r2SCAN+D3(BJ)-ATM predicts that the (1 0 0) ScRhPtIn surface (space group I4̄m2) (12.8 Å film) has a work function of 4.01 eV.
PBEsol predicts that the (112̄0) NiAg₂Cu₄ surface (space group R3m) (4.0 Å film) has a work function of 4.49 eV.
r2SCAN gives the (1 1 0) ordered YTe₀.₅Se₀.₅ surface (space group P4mm) (14.5 Å film) a work function of 2.89 eV.
HISS gives the (311) surface of L12 TiIr3 (space group Pm-3m) (6.9 Å film) a work function of 4.54 eV.
HSE06 gives the (1 0 0) Sc₂PdCu₂ surface (space group P4/mbm) (13.7 Å film) a work function of 3.05 eV.
PBEsol gives the (101̄0) Zr₃Co₂Cu₃ surface (space group P6̄2m) (11.3 Å film) a work function of 3.78 eV.
HSE06 predicts that the (112̄0) NiAuSnSb surface (space group P3m1) (8.2 Å film) has a work function of 4.70 eV.
HSE06 gives the (0 1 0) Zr₂ZnSi surface (space group Amm2) (9.5 Å film) a work function of 3.81 eV.
rMS-RPBEl predicts that the (101) surface of Ti3PdNi2 (space group P4/mmm) (10.8 Å film) has a work function of 4.03 eV.
vdW-DF3-opt1 predicts that the (112̄0) CoCuIn₃ surface (space group P3m1) (6.6 Å film) has a work function of 4.54 eV.
HSE06 gives the (1 0 0) Sc₂AlSi₂ surface (space group P4/mbm) (9.8 Å film) a work function of 3.51 eV.
BEEF-vdW gives the (110) surface of Ag2CuAl4 (space group Imm2) (11.3 Å film) a work function of 4.47 eV.
GAM gives the (0 0 1) AgSn₂Bi surface (space group Cmcm) (17.1 Å film) a work function of 3.89 eV.
LDA gives the (110) surface of Cu2HgSiSe2Te2 (space group Fmm2) (14.8 Å film) a work function of 5.26 eV.
r2SCAN predicts that the (112̄0) Ti₄SnC₂P surface (space group P6̄m2) (4.7 Å film) has a work function of 3.91 eV.
r2SCAN gives the (0 0 1) Ni₂Al₅ surface (space group C2/c) (6.6 Å film) a work function of 4.45 eV.
HSEsol gives a thin (110)-oriented layer of CaLaS₂ (about 12 Å thick ({100} on the underlying cubic axes), with Pb for the outermost Ca) a work function of 1.99 eV.
rev-vdW-DF2 gives a neutral In-site vacancy (next to 1 In and 3 S) in a sheet of ordered InTe₀.₅S₀.₅ (36-atom cell) (remark: doubtful) a work function of 5.77 eV.
MGGAC gives a thin (100)-oriented layer of CaRuCuSi₂ (about 8 Å thick) a work function of 3.98 eV.
PBEsol gives the (0 1 0) SrAuGa₂Sn surface (space group Imm2) (9.3 Å film) a work function of 3.87 eV.
HSE06 predicts that the (0 0 1) rock-salt scandium monoarsenide surface (space group Fm3̄m) (16.2 Å film) has a work function of 4.38 eV.
PBEsol gives the (0 0 1) TaNb₂ surface (space group I4/mmm) (19.7 Å film) a work function of 3.76 eV.
PBEsol predicts that the (112̄0) CoNi₂Cu surface (space group R3̄m) (6.2 Å film) has a work function of 4.59 eV.
r2SCAN gives the (1 0 0) Ti₃Au₄Al surface (space group I4/mmm) (4.4 Å film) a work function of 4.44 eV.